Computed values

* barium nickel sulfide Ba6Ni25S27 in Pm-3m: r2SCAN unscreened Drude plasma energy 1.31 eV, lowest bulk plasmon energy 15.55 eV, absorptance averaged over the solar spectrum in the opaque limit 56 %, T_vis of a 10 nm film 47 %, interband ε_2 averaged over 800–2500 nm 22